Computed values

cubic AgW$_{31}$(311) slab (space group Fm-3m) | r²SCAN | surface energy σ: 3.78 J/m²
Sc5GeSe5 (space group C2/m), (001) surface | r²SCAN | WF: 4.31 eV
Fe4Co (space group I4/mmm) | r²SCAN | formation energy per atom: -0.11 eV/atom
orthorhombic chromium monoboride (CrB) (space group Cmcm), (130) face | r²SCAN | surface energy σ: 3.23 J/m²
K6OTe2 (space group P-3m1) | r²SCAN+rVV10 | degree of elongation of the equilibrium particle shape: 1 | flatness of the Wulff construction: 1.39 | fractional area of the dominant set of symmetry-equivalent faces on the Wulff polyhedron: 29 % | mean surface energy of the equilibrium morphology: 0.35 J/m² | nanoparticle formation energy (size 5 nm): -1.152 eV/atom | equilibrium crystal shape (ECS) sphericity Ψ: 0.943
MgZn3O4 (space group Pmc21), (010) surface | r²SCAN (remark: on (010), next to O and Zn) | adsorption energy ΔE$_{ads}$ of H$_{2}$ dissociated into neighboring fragments, calculated with r2SCAN: -0.41 eV
tetragonal FeMoTa$_{4}$(110) slab (space group P4/mmm) | r²SCAN | WF: 4.61 eV
orthorhombic zinc germanium dinitride(110) slab | r²SCAN (remark: may be polar) | surface energy σ: 1.95 J/m²
O3-NaCrO2 (space group R-3m) | r²SCAN+rVV10 | K$_{0}$: 141 GPa
orthorhombic PdSr$_{2}$O$_{3}$ (space group Immm), start: r²SCAN | GW (G0W0 from r²SCAN) | computed E$_{gap}$: 2.17 eV
rhombohedral Bi$_{2}$Ca$_{3}$Te$_{6}$ (space group R-3m) | r²SCAN+rVV10 | E$_{exf}$: 18.2 meV Å⁻²
monoclinic Rh$_{2}$Ce$_{3}$Ge$_{7}$ (space group C2/m) | r²SCAN | atomic volume: 20.2 A^3/atom
La3Ga (space group Pm-3m), (311) surface | r²SCAN | surface energy σ: 0.85 J/m²
tetragonal Pt$_{4}$Sr$_{2}$Si$_{2}$As (space group I-4m2), H$_{i}$ center | r²SCAN | binding energy (BE) of one additional H atom: -0.26 eV | V(host + one H atom) − V(host): 11.5 Å3 | difference in total cell magnetic moment (with minus without one interstitial H atom): 0.00 Bohr magnetons
ThCr2Si2-type Co$_{2}$LaSi$_{2}$ (space group I4/mmm) | r²SCAN | maximum local magnetic moment: 0.77 Bohr magnetons | magnetisation μ$_{0M}$: 0.00 T | absolute value of the spin polarization at E$_{F}$: 0.00 % | energetic preference for ferromagnetism over the lowest-lying alternative ordering: -11 meV per magnetic atom
hexagonal Nb$_{5}$Si$_{3}$B(0001) slab (space group P6$_{3}$/mcm) | PBEsol | surface energy σ: 2.64 J/m²